DFT results

Crystal; Space group; System; Theory; Remark; Result
GeInSbSe; P3m1; in the unit cell of GeGaSbSe; r²SCAN+D3(BJ); without LO-TO splitting; highest-frequency Γ mode without LO–TO splitting 278 cm-1
Mg4Se3Te; Cm; -; r2SCAN meta-GGA; -; electron band mass 0.22 m0